Calculated properties

Q: What does LAK on r²SCAN geometries give for an O atom (bonded to 3 In and 1 Zn at 2.05 to 2.24 Å) in a-In-Zn-O (cation ratio In:Zn = 2:1) (undefected host, quenched structure no. 1) (remark: such values missed their lab check; a learned potential made the glass)?
A: The quadrupole coupling C_Q of ¹⁷O is 2.95 MHz.

Task: estimate the harmonic transition-state theory on r²SCAN+rVV10//rev-vdW-DF2 result for the reaction Co(EtCp)* → Co(cyclo[C(CHCH3)CHCHCHCH])* + H* on Si-terminated CoSi2(111) (remark: the same calculation in rev-vdW-DF2 missed its lab check on barriers).
Answer: log10 of the forward rate constant in s⁻¹ (200 °C) 3.3, log10 of the forward rate constant in s⁻¹ (300 °C) 5.0, log10 of the forward rate constant in s⁻¹ (400 °C) 6.3 and log10 of the backward rate constant in s⁻¹ (300 °C, per site at unit coverages) 4.9

Q: What does r²SCAN+rVV10 give for monoclinic (P21/c) ZrO2 (clamped to the polar phase's (011) plane at +2% biaxial strain, in its own lowest orientation)?
A: The mean Born effective charge of Zr is 5.33 e and the mean Born effective charge of O is -2.66 e.

Q: What does B2GP-PLYP-D3(BJ)//ωB97X-D3(BJ) give for the gas-phase dissociation CF3C≡CH → CF2CCH + F (parent molecule: 3,3,3-trifluoropropyne) (remark: not checked against measurements)?
A: The bond dissociation energy at 0 K is 4.93 eV.